Within PBEsol on HSE06 geometries, the magnesium-hydrogen pair (Mg_B–H_i) in c-boron nitride (charge +1, spin 1/2, about Cs symmetry, nucleus: B with 4 N at 1.52 to 1.57 Å, 1.52 Å from the atom with the most spin, mean of 2 alike) (remark: probably depends on the cell's size) is found to have an isotropic hyperfine parameter a for ¹¹B of -6.51 MHz, an A_dip(¹¹B) (A∥ = A_iso + 2A_dip) of 0.84 MHz, a ¹¹B quadrupolar coupling constant C_Q of -0.34 MHz and a net spin within the atom's Voronoi cell of 0.003 electrons.